Ca4ZnCdN4 [Cmmm] / PBEsol / mean distance from Cd to its 2 nearest neighbours 2.037 Å